Simulation summary

Formula	Case	Method	Remark	Result
SiH(GeH3)2-SiH3 + H2O2 reaction in water (Si-Si bond oxidation, SiGe cluster model)	3 addl. explicit H2O, 1 M etchant, alt. path (not lowest found), stepwise oxidation	ωB97M-V/C-PCM//B3LYP-D4	this method missed its lab check	ΔG‡(25 °C, largest rise from reactants or any earlier minimum) 147.5 kJ/mol
aqueous cleavage of the Si-O bond of Si(OH)-O at a corner of the prism Si6O9, on the edge between its two triangles, whose other corners bear H (a cluster model of SiO2) by HF with H3O⁺	3 extra explicit H2O, [preassociated etchant] = 1 M, associative mechanism	ωB97M-V/SMD//B3LYP-D4	this method missed its lab check	ΔG‡(25 °C, largest rise from reactants or any earlier minimum) 69.2 kJ/mol; per-bond log10 TST rate (rate in s⁻¹) for 1 M preassociated etchant at T = 25 °C 0.7
the aqueous cleavage of the Si-N bond of Si(NH2)3-N(SiH3)2 (a cluster model of silicon nitride) by H2F3⁻	3 further explicit waters, etchant at 1 mol/L, associative path	LC-ωPBE-D3(BJ)/SMD//B3LYP-D4	this method missed its lab check; probably overstates the barrier, as another protonated group would leave first; ωB97M-V's Si-N barriers are far below those from measured etch rates	Gibbs free energy of activation ΔG‡ at 25 °C for the greatest climb from the reactants or any previously reached minimum (whether or not on the path) 77.4 kJ/mol; log10 k (Eyring, per bond, k in s⁻¹, 25 °C, 1 M etchant) -0.8
HF/HCl-induced Si–O scission in SiF3-OSiH3 (a cluster mimicking SiO2) in aqueous medium	associative mechanism, not the lowest pathway located, 3 additional explicit waters, preformed etchant complex at 1 mol/L	PBE0-D3(BJ)/SMD//B3LYP-D4	this method missed its lab check	ΔG‡(25 °C, largest rise from reactants or any earlier minimum) 55.2 kJ/mol
the aqueous cleavage of the Si-N bond of Si(NHSiH3)2(OH)-NHSiH3 (a cluster model of silicon nitride) by OH⁻ with N(CH3)4⁺	3 further explicit waters, etchant at 1 mol/L, its parts already together, associative path	r2SCAN-D4/SMD//B3LYP-D4	this method missed its lab check; ωB97M-V's Si-N barriers are far below those from measured etch rates	ΔG‡(25 °C, largest rise from reactants or any earlier minimum) 57.7 kJ/mol; per-bond log10 TST rate (rate in s⁻¹) for 1 M preassociated etchant at T = 25 °C 2.7
Si-Si bond scission (Si cluster model: Si(SiH3)2(OH)-SiH3, etchant: aqueous HO2⁻, O-O bond unbroken)	3 additional explicit water molecules, 1 M etchant, associative mechanism	r2SCAN-D4/SMD//B3LYP-D4	this method missed its lab check	ΔG‡(25 °C, largest rise from reactants or any earlier minimum) 57.4 kJ/mol; log10 k (Eyring, per bond, k in s⁻¹, 25 °C, 1 M etchant) 2.7
aqueous cleavage of the Ge-O bond of Ge(OH)3-OSi(OH)3 (a cluster model of SiGe's oxide) by H2O2 (keeping its O-O bond)	3 additional explicit water molecules, 1 M etchant, associative mechanism	ωB97M-V/SMD//B3LYP-D4	this method missed its lab check	ΔG‡(25 °C, largest rise from reactants or any earlier minimum) 50.9 kJ/mol; log10 k (Eyring, per bond, k in s⁻¹, 25 °C, 1 M etchant) 3.9; common logarithm of the per-bond second-order rate constant k2 in L mol⁻¹ s⁻¹ (Eyring theory, 25 °C, infinite dilution) 3.9
NH3-assisted hydrolysis of the Si–N bond in the silicon nitride cluster model Si(NH2)2F-NHSiH3 in aqueous solution	3 additional explicit water molecules, 1 M etchant, associative mechanism	ωB97M-V/SMD//B3LYP-D4	this method missed its lab check; probably overstates the barrier, as another protonated group would leave first; another path, with a much lower barrier, may be taken instead; ωB97M-V's Si-N barriers are far below those from measured etch rates	ΔG‡(25 °C, largest rise from reactants or any earlier minimum) 51.8 kJ/mol; log10 k (Eyring, per bond, k in s⁻¹, 25 °C, 1 M etchant) 3.7
oxidation by aqueous HO2⁻ of the Si–H bond in silicon modeled as a SiH(SiH3)2–H cluster	stepwise oxidation mechanism, 3 additional explicit waters, etchant concentration 1 mol/L	DLPNO-CCSD(T)/CBS//B3LYP-D4 plus ωB97M-V/SMD solvation	this method missed its lab check	ΔG‡(25 °C, largest rise from reactants or any earlier minimum) 71.0 kJ/mol; log10 k (Eyring, per bond, k in s⁻¹, 25 °C, 1 M etchant) 0.4
the aqueous cleavage of the Ga-Sb bond of GaCl2(H2O)-SbH2 (a cluster model of GaSb) by HF	3 further explicit waters, etchant at 1 mol/L, a path on which the metal first binds the new group	ωB97M-V/SMD//B3LYP-D4	this method missed its lab check; the metal has fewer neighbors than in many solids, so may react far more easily than its film; the metal may hold too few waters; ωB97M-V's barriers on metals are below measured ones	ΔG‡(25 °C, largest rise from reactants or any earlier minimum) 78.3 kJ/mol; log10 k (Eyring, per bond, k in s⁻¹, 25 °C, 1 M etchant) -0.9
splitting of the Ge–H bond in GeH(GeH3)2–H (a cluster mimicking Ge) by molecular water under aqueous conditions	no further explicit waters, etchant at 1 mol/L, direct path with no adduct	ωB97M-V/SMD//B3LYP-D4	this method missed its lab check; ωB97M-V's barriers for Ge and SiGe are far above those from measured etch rates	ΔG‡(25 °C, largest rise from reactants or any earlier minimum) 212.4 kJ/mol; log10 of the Eyring rate constant per bond (s⁻¹) in pure water at 25 °C -24.4
neutral aqueous hydrolysis of GeH(SiH3)2–SiH3 (a cluster mimicking SiGe) at the Ge–Si bond	+3 explicit H2O, pure H2O, direct, no adduct	r2SCAN-D4/SMD//B3LYP-D4	this method missed its lab check; ωB97M-V's barriers for Ge and SiGe are far above those from measured etch rates	ΔG‡(25 °C, largest rise from reactants or any earlier minimum) 190.4 kJ/mol; log10 of the Eyring rate constant per bond (s⁻¹) in pure water at 25 °C -20.6
the aqueous cleavage of the Hf-O bond of Hf(OH)3-OTi(OH)3 (a cluster model of doped or mixed HfO2) by F⁻	3 further explicit waters, etchant at 1 mol/L, a path on which the metal first binds the new group	ωB97M-V/SMD//B3LYP-D4	this method missed its lab check; the metal has fewer neighbors than in many solids, so may react far more easily than its film; the metal may hold too few waters; ωB97M-V's barriers on metals are below measured ones; forms with a further bridge, which can be much lower, were left out	ΔG‡(25 °C, largest rise from reactants or any earlier minimum) 63.4 kJ/mol; log10 k (Eyring, per bond, k in s⁻¹, 25 °C, 1 M etchant) 1.7
oxidative reaction of H2O2 with the Si–H bond of the silicon model cluster SiH2(SiH3)–H in aqueous medium	concerted oxidation with 3 additional explicit waters, etchant concentration 1 mol L⁻¹	PBE0-D3(BJ)/SMD//B3LYP-D4	this method missed its lab check	ΔG‡(25 °C, largest rise from reactants or any earlier minimum) 132.1 kJ/mol; log10 k (Eyring, per bond, k in s⁻¹, 25 °C, 1 M etchant) -10.4
OH⁻-mediated Si–Ge bond scission in the SiGe model cluster Si(GeH3)3-GeH3 in water	3 additional explicit water molecules, 1 M etchant, direct pathway without an adduct, not the lowest path found	PBE0-D3(BJ)/SMD//B3LYP-D4	this method missed its lab check; ωB97M-V's barriers for Ge and SiGe are far above those from measured etch rates	ΔG‡(25 °C, largest rise from reactants or any earlier minimum) 73.6 kJ/mol
aqueous-phase silicon–oxygen bond scission by HF2⁻ in silicon oxynitride modeled as the Si(OSiH3)2(NH2)-OSiH3 cluster	3 additional explicit water molecules, 1 M etchant, associative mechanism	ωB97M-V/SMD//B3LYP-D4	this method missed its lab check; probably overstates the barrier, as another protonated group would leave first	ΔG‡(25 °C, largest rise from reactants or any earlier minimum) 73.7 kJ/mol; log10 k (Eyring, per bond, k in s⁻¹, 25 °C, 1 M etchant) -0.1
aqueous-phase Si–N bond breaking by NH3 in silicon nitride modeled by the Si(OH)3-NHSiH3 cluster	3 additional explicit water molecules, 1 M etchant, associative pathway, not the lowest path found	ωB97M-V/SMD//B3LYP-D4	this method missed its lab check; ωB97M-V's Si-N barriers are far below those from measured etch rates	ΔG‡(25 °C, largest rise from reactants or any earlier minimum) 83.0 kJ/mol
the aqueous cleavage of the Si-O bond of Si(OSiH3)2(OH)-OSiH3 (a cluster model of SiO2) by water (helped by H3PO4)	3 further explicit waters, etchant at 1 mol/L, an alternative to the lowest path found, associative path	r2SCAN-D4/SMD//B3LYP-D4	this method missed its lab check	ΔG‡(25 °C, largest rise from reactants or any earlier minimum) 85.5 kJ/mol
aqueous Ge–H oxidation of germanium, modeled as a GeH(GeH3)2-H cluster, with HOCl as the oxidant	concerted oxidation with 3 additional explicit waters, etchant concentration 1 mol L⁻¹	LC-ωPBE-D3(BJ)/SMD//B3LYP-D4	this method missed its lab check; B3LYP-D4 and ωB97M-V disagree, so the saddle may be misplaced; ωB97M-V's barriers for Ge and SiGe are far above those from measured etch rates	ΔG‡(25 °C, largest rise from reactants or any earlier minimum) 146.9 kJ/mol; log10 k (Eyring, per bond, k in s⁻¹, 25 °C, 1 M etchant) -12.9
Si–O scission by 2 HF(aq) in the SiF3-OSiH3 cluster representing SiO2	3 extra explicit H2O, [preassociated etchant] = 1 M, associative mechanism	ωB97M-V/C-PCM//B3LYP-D4	this method missed its lab check	ΔG‡(25 °C, largest rise from reactants or any earlier minimum) 51.3 kJ/mol; per-bond log10 TST rate (rate in s⁻¹) for 1 M preassociated etchant at T = 25 °C 3.8
H2PO4⁻-mediated Ge–O bond scission in the GeO2 model cluster Ge(OH)3-OGe(OH)3 in water	3 additional explicit water molecules, 1 M etchant, associative mechanism	ωB97M-V/SMD//B3LYP-D4	this method missed its lab check	ΔG‡(25 °C, largest rise from reactants or any earlier minimum) 36.3 kJ/mol; log10 k (Eyring, per bond, k in s⁻¹, 25 °C, 1 M etchant) 6.4; common logarithm of the per-bond second-order rate constant k2 in L mol⁻¹ s⁻¹ (Eyring theory, 25 °C, infinite dilution) 8.7
Si–Si bond oxidation in SiH2F-SiH3 (Si cluster model) by aqueous HO2⁻	3 addl. explicit H2O, 1 M etchant, alt. path (not lowest found), stepwise oxidation	PBE0-D3(BJ)/SMD//B3LYP-D4	this method missed its lab check; rough, as a constrained structure stands in for a saddle	ΔG‡(25 °C, largest rise from reactants or any earlier minimum) 23.4 kJ/mol
aqueous cleavage of the Si-O bond of SiH2(SiH3)-OH (a cluster model of silicon) by HF with H3O⁺	3 extra explicit H2O, [preassociated etchant] = 1 M, associative mechanism	ωB97M-V/C-PCM//B3LYP-D4	this method missed its lab check	ΔG‡(25 °C, largest rise from reactants or any earlier minimum) 51.1 kJ/mol; per-bond log10 TST rate (rate in s⁻¹) for 1 M preassociated etchant at T = 25 °C 3.8
HF-assisted Si-O hydrolysis step in aqueous etching of SiO2 (modeled by the Si(OSiH3)2F-OSiH3 cluster)	3 additional explicit water molecules, 1 M etchant, associative pathway, not the lowest path found	ωB97M-V/SMD//B3LYP-D4	this method missed its lab check	ΔG‡(25 °C, largest rise from reactants or any earlier minimum) 69.9 kJ/mol